Computed values

r2SCAN+rVV10 gives C17H15BrO2 in P21 a density-of-states mass of conduction electrons of 6.0 m_e, an effective density of states for electrons at room temperature of 3.6e+20 cm⁻³, a gap to the next-higher conduction band of 0.00 eV, a valence-band hole effective mass of 8.0 m_e, a density-of-states mass m_d* for holes of 5.0 m_e and an effective density of states in the valence band at room temperature of 2.8e+20 cm⁻³.
r2SCAN+rVV10 gives Mg2Al2S5 in P-3m1 a density-of-states mass of conduction electrons of 1.4 m_e, an effective density of states for electrons at room temperature of 4.3e+19 cm⁻³, a gap to the next-higher conduction band of 0.02 eV, a valence-band hole effective mass of 2.0 m_e, a density-of-states mass m_d* for holes of 4.2 m_e and an effective density of states in the valence band at room temperature of 2.2e+20 cm⁻³.
r2SCAN+rVV10 gives K2HgBrCl3 in R-3m a density-of-states mass of conduction electrons of 0.48 m_e, an effective density of states for electrons at room temperature of 8.4e+18 cm⁻³, a gap to the next-higher conduction band of 0.53 eV, a valence-band hole effective mass of 3.9 m_e, a density-of-states mass m_d* for holes of 5.6 m_e and an effective density of states in the valence band at room temperature of 3.3e+20 cm⁻³.
r2SCAN+rVV10 gives C14H12F3NO4 in P-1 a density-of-states mass of conduction electrons of 9.1 m_e, an effective density of states for electrons at room temperature of 6.9e+20 cm⁻³, a gap to the next-higher conduction band of 0.08 eV, a valence-band hole effective mass of 16 m_e, a density-of-states mass m_d* for holes of 7.7 m_e and an effective density of states in the valence band at room temperature of 5.4e+20 cm⁻³.
DFT-r2SCAN gives Ga5As3S3 in Pmm2 a density-of-states mass of conduction electrons of 0.17 m_e, an effective density of states for electrons at room temperature of 1.7e+18 cm⁻³, a gap to the next-higher conduction band of 0.74 eV, a valence-band hole effective mass of 0.29 m_e, a density-of-states mass m_d* for holes of 0.91 m_e and an effective density of states in the valence band at room temperature of 2.2e+19 cm⁻³.
r2SCAN+U predicts that Na2Mn3Cl8 in R-3m has a density-of-states mass of conduction electrons of 6.2 m_e, an effective density of states for electrons at room temperature of 3.9e+20 cm⁻³, an energy difference from the first conduction band to the next with the same spin of 0.00 eV, a valence-band hole effective mass of 3.7 m_e, a density-of-states mass m_d* for holes of 5.6 m_e and an effective density of states in the valence band at room temperature of 3.3e+20 cm⁻³.
DFT-r2SCAN predicts that TlAcNb2O7 in P4/mmm has a density-of-states mass of conduction electrons of 1.6 m_e, an effective density of states for electrons at room temperature of 5.2e+19 cm⁻³, a gap to the next-higher conduction band of 0.02 eV, a valence-band hole effective mass of 2.1 m_e, a density-of-states mass m_d* for holes of 4.9 m_e and an effective density of states in the valence band at room temperature of 2.7e+20 cm⁻³.
r2SCAN+rVV10 predicts that Sr5Al2Sb6 in Pnma has a density-of-states mass of conduction electrons of 3.6 m_e, an effective density of states for electrons at room temperature of 1.7e+20 cm⁻³, a gap to the next-higher conduction band of 0.00 eV, a valence-band hole effective mass of 0.50 m_e, a density-of-states mass m_d* for holes of 0.51 m_e and an effective density of states in the valence band at room temperature of 9.2e+18 cm⁻³.
DFT-r2SCAN predicts that NaPdSnO4 in Imma has a density-of-states mass of conduction electrons of 2.1 m_e, an effective density of states for electrons at room temperature of 7.6e+19 cm⁻³, an energy difference from the first conduction band to the next with the same spin of 0.00 eV, a valence-band hole effective mass of 6.9 m_e, a density-of-states mass m_d* for holes of 7.7 m_e and an effective density of states in the valence band at room temperature of 5.3e+20 cm⁻³.
r2SCAN+U predicts that GdTi2O5 in Pbam has a density-of-states mass of conduction electrons of 2.9 m_e, an effective density of states for electrons at room temperature of 1.2e+20 cm⁻³, an energy difference from the first conduction band to the next with the same spin of 0.05 eV, a valence-band hole effective mass of 5.5 m_e, a density-of-states mass m_d* for holes of 14 m_e and an effective density of states in the valence band at room temperature of 1.3e+21 cm⁻³.
r2SCAN+rVV10 gives C14H20O2 in P21/c a density-of-states mass of conduction electrons of 7.9 m_e, an effective density of states for electrons at room temperature of 5.6e+20 cm⁻³, a gap to the next-higher conduction band of 0.00 eV, a valence-band hole effective mass of 2.7 m_e, a density-of-states mass m_d* for holes of 8.6 m_e and an effective density of states in the valence band at room temperature of 6.3e+20 cm⁻³.
r2SCAN+rVV10 predicts that C5H9N3 in P21/c has a density-of-states mass of conduction electrons of 3.9 m_e, an effective density of states for electrons at room temperature of 1.9e+20 cm⁻³, a gap to the next-higher conduction band of 0.00 eV, a valence-band hole effective mass of 5.5 m_e, a density-of-states mass m_d* for holes of 7.3 m_e and an effective density of states in the valence band at room temperature of 4.9e+20 cm⁻³.
r2SCAN+U predicts that Na3Mn(BO3)(PO4) in P21/m has a density-of-states mass of conduction electrons of 18 m_e, an effective density of states for electrons at room temperature of 2e+21 cm⁻³, an energy difference from the first conduction band to the next with the same spin of 0.01 eV, a valence-band hole effective mass of 8.9 m_e, a density-of-states mass m_d* for holes of 15 m_e and an effective density of states in the valence band at room temperature of 1.4e+21 cm⁻³.
r2SCAN+rVV10 predicts that K2SCl6 in Fm-3m has a density-of-states mass of conduction electrons of 1.2 m_e, an effective density of states for electrons at room temperature of 3.4e+19 cm⁻³, a gap to the next-higher conduction band of 1.16 eV, a valence-band hole effective mass of 2.0 m_e, a density-of-states mass m_d* for holes of 8.8 m_e and an effective density of states in the valence band at room temperature of 6.5e+20 cm⁻³.
DFT-r2SCAN gives Rb2NaAlH6 in Fm-3m a density-of-states mass of conduction electrons of 0.40 m_e, an effective density of states for electrons at room temperature of 6.3e+18 cm⁻³, a gap to the next-higher conduction band of 3.62 eV, a valence-band hole effective mass of 1.2 m_e, a density-of-states mass m_d* for holes of 2.5 m_e and an effective density of states in the valence band at room temperature of 9.7e+19 cm⁻³.
DFT-r2SCAN gives HfSiO4 in I41/amd a density-of-states mass of conduction electrons of 10 m_e, an effective density of states for electrons at room temperature of 8.3e+20 cm⁻³, a gap to the next-higher conduction band of 0.00 eV, a valence-band hole effective mass of 2.4 m_e, a density-of-states mass m_d* for holes of 3.5 m_e and an effective density of states in the valence band at room temperature of 1.6e+20 cm⁻³.
r2SCAN+U+rVV10 gives ZrVBr6 in P-31m a density-of-states mass of conduction electrons of 4.4 m_e, an effective density of states for electrons at room temperature of 2.3e+20 cm⁻³, an energy difference from the first conduction band to the next with the same spin of 0.33 eV, a valence-band hole effective mass of 27 m_e, a density-of-states mass m_d* for holes of 18 m_e and an effective density of states in the valence band at room temperature of 2e+21 cm⁻³.
r2SCAN+U predicts that ordered spinel Li2MgMn3O8 has a density-of-states mass of conduction electrons of 1.6 m_e, an effective density of states for electrons at room temperature of 5.1e+19 cm⁻³, an energy difference from the first conduction band to the next with the same spin of 0.00 eV, an energy offset to the CBM of the other spin channel of 0.52 eV, a valence-band hole effective mass of 13 m_e and a density-of-states mass m_d* for holes of 11 m_e.
r2SCAN+U gives RbW2MoO8 in P-3m1 a density-of-states mass of conduction electrons of 3.4 m_e, an effective density of states for electrons at room temperature of 1.6e+20 cm⁻³, an energy difference from the first conduction band to the next with the same spin of 0.13 eV, a valence-band hole effective mass of 3.1 m_e, a density-of-states mass m_d* for holes of 7.7 m_e and an effective density of states in the valence band at room temperature of 5.4e+20 cm⁻³.
DFT-r2SCAN gives NaLi2AlH6 in R3 a density-of-states mass of conduction electrons of 0.57 m_e, an effective density of states for electrons at room temperature of 1.1e+19 cm⁻³, a gap to the next-higher conduction band of 1.33 eV, a valence-band hole effective mass of 2.7 m_e, a density-of-states mass m_d* for holes of 11 m_e and an effective density of states in the valence band at room temperature of 9.4e+20 cm⁻³.
r2SCAN+rVV10 gives C5H4O3N2 in Cmc21 a density-of-states mass of conduction electrons of 3.8 m_e, an effective density of states for electrons at room temperature of 1.9e+20 cm⁻³, a gap to the next-higher conduction band of 0.00 eV, a valence-band hole effective mass of 12 m_e, a density-of-states mass m_d* for holes of 19 m_e and an effective density of states in the valence band at room temperature of 2e+21 cm⁻³.
r2SCAN+rVV10 predicts that C11H13N3O9Zn in P-1 has a density-of-states mass of conduction electrons of 6.3 m_e, an effective density of states for electrons at room temperature of 4e+20 cm⁻³, a gap to the next-higher conduction band of 0.11 eV, a density-of-states mass m_d* for holes of 17 m_e, an effective density of states in the valence band at room temperature of 1.8e+21 cm⁻³ and an energy spacing of the two uppermost valence bands of 0.00 eV.
r2SCAN+rVV10 predicts that RbK2Br3 in P-3m1 has a density-of-states mass of conduction electrons of 0.38 m_e, an effective density of states for electrons at room temperature of 5.9e+18 cm⁻³, a gap to the next-higher conduction band of 1.33 eV, a valence-band hole effective mass of 3.3 m_e, a density-of-states mass m_d* for holes of 5.3 m_e and an effective density of states in the valence band at room temperature of 3.1e+20 cm⁻³.
r2SCAN+U predicts that CeAsO4 in I41/amd has a density-of-states mass of conduction electrons of 6.0 m_e, an effective density of states for electrons at room temperature of 3.7e+20 cm⁻³, an energy difference from the first conduction band to the next with the same spin of 0.04 eV, a density-of-states mass m_d* for holes of 39 m_e, an effective density of states in the valence band at room temperature of 6e+21 cm⁻³ and a spacing between the uppermost valence band and the next one of like spin of 2.96 eV.